Calculated properties

With r2SCAN+D3(BJ), we obtain for AgCl4Li3 (#221) an electron effective mass of 0.35 m₀.
With PBEsol, we obtain for zinc-blende GaP (+0.75% biaxial strain in the (001) plane) (remark: doubtful: the k-points may have missed a band edge, or a crossing of bands) an electron effective mass of 0.33 m₀. Experiment gives unstrained GaP (F-43m) an electron mass of 0.35 m_e (298 K).
Calculations on Ba2MoO8W (#82) with LDA yield an electron effective mass of 1.78 m₀.
With TASK, we obtain for antiperovskite Ca3NSb (+1.6% uniaxial strain along [001], other dimensions held) an electron effective mass of 0.27 m₀.
With PBEsol, we obtain for B2GaN2P (#119) (+3.6% biaxial strain in the (001) plane) an electron effective mass of 0.42 m₀.
Calculations on Li3Sb (#225) (-0.8% uniaxial strain along [110]) with PBEsol (remark: doubtful: the result may have an error that comes from the set-up or the analysis) yield an electron effective mass of 0.36 m₀.
Calculations on NaCl-type BaTe (-1% biaxial strain in the (001) plane) with WC (remark: doubtful) yield an electron effective mass of 0.33 m₀.
Calculations on cubic BP (at 20 GPa) with GFN1-xTB (tight binding) yield an electron effective mass of 0.50 m₀. In experiments on BP (zincblende, F-43m) at ambient pressure, the electron mass is 0.67 m_e (300 K).